First-principles data

formula & system & functional & remark & result \\
\hline
AsH$_{3}$ on fluorinated monoclinic HfO$_{2}$($\bar{1}$11) with 18.3 F/nm² & undissociated, 0.76 molecules/nm² & r²SCAN+rVV10 & the surface is metastable, as it has a lower form; a bond of the surface opens & substrate deformation energy E$_{def}$,sub 0.37 eV; distortion energy of the adsorbate, E$_{dist}$,ads 0.08 eV; interaction energy between the deformed adsorbate and the deformed surface -0.98 eV; E$_{ads}$,nl (nonlocal dispersion part of the adsorption energy) -0.23 eV; ΔZPVE upon adsorption 0.08 eV; maximum harmonic frequency of the adsorbate 2287 cm^-1 \\
thiophene adsorbed on bare Ru(0001) & undissociated, 0.99 molecules/nm² & r²SCAN+rVV10 & at best metastable, as a reacted form is lower in r2SCAN+rVV10 & substrate deformation energy E$_{def}$,sub 0.32 eV; distortion energy of the adsorbate, E$_{dist}$,ads 1.23 eV; interaction energy between the deformed adsorbate and the deformed surface -4.50 eV; E$_{ads}$,nl (nonlocal dispersion part of the adsorption energy) -0.65 eV \\